PW91 run on molybdenum mononitride (MoN) (space group P63/mmc, #194) finished: density of states within about 0.2 eV of the Fermi level = 0.381 states/eV per atom
GGA-PBE run on ScSn2TaO6 (space group Pmm2) finished: electron effective mass = 0.37 electron masses